Calculated properties

| Compound | Case | Method | Remark | Areal density of contacts from the film's Hf to the electrode's Pt [per nm²] | Shortest length of contacts from the film's Hf to the electrode's Pt [Å] | Mean length of contacts from the film's Hf to the electrode's Pt [Å] |
|---|---|---|---|---|---|---|
| Pt(110)/P21/c-Hf0.5Zr0.5O2(001)/Pt(110) heterostructure in short circuit | 8 cation planes thick, ordered alloy, clamped to the polar phase's lattice, twofold axis a along the polar phase's long axis, fcc Pt strained to fit the film, abrupt single-domain model, at the wider of its two interfaces | r2SCAN+rVV10 | not checked against measurements; the electrode is strained by up to 5.7%; an electrode reconstructed | 12.6 | 2.78 | 3.21 |